Computed values

Within HSE06 with spin–orbit coupling, conduction electrons in zinc blende BeSe is found to have a Seebeck coefficient at 300 K (doping 1e+18 per cm³) of -464 μV/K, a Seebeck coefficient at 300 K (doping 1e+19 per cm³) of -270 μV/K, a Seebeck coefficient at 300 K (doping 1e+20 per cm³) of -103 μV/K and a Seebeck coefficient at 300 K (doping 1e+21 per cm³) of -26 μV/K.
Within r2SCAN with spin–orbit coupling, conduction electrons in B3 MgTe is found to have a Seebeck coefficient at 300 K (doping 1e+18 per cm³) of -422 μV/K, a Seebeck coefficient at 300 K (doping 1e+19 per cm³) of -248 μV/K, a Seebeck coefficient at 300 K (doping 1e+20 per cm³) of -107 μV/K and a Seebeck coefficient at 300 K (doping 1e+21 per cm³) of -30 μV/K.